Simulation summary

isolated Ag adatom on Ir(111) by transition-state theory on r2SCAN+rVV10 (remark: this method missed its lab check on barriers; only a scale, as the barrier is under 3 kT) -> rate constant k_hop(250 °C) per path, easiest direction 1.1e+11 s⁻¹, rate constant k_hop(400 °C) per path, easiest direction 2e+11 s⁻¹